Calculated properties

the aqueous cleavage of the Si-Si bond of SiH3-SiH3 (a cluster model of silicon) by F⁻, 2 further explicit waters, etchant at 1 mol/L, associative path by ωB97M-V/SMD//B3LYP-D4 (remark: this method missed its lab check; no saddle was found, so a constrained structure stands in for it; in ωB97M-V/SMD it lies below a neighboring minimum, so is no barrier from that side) → relative Gibbs energy of TS2 (Si-Si cleavage, 25 °C, separated reactants = 0) 63.9 kJ mol⁻¹